{"formula": "HfZrSe4", "case": "sheet", "xc": "optB88-vdW", "electron affinity χ [eV]": 5.30}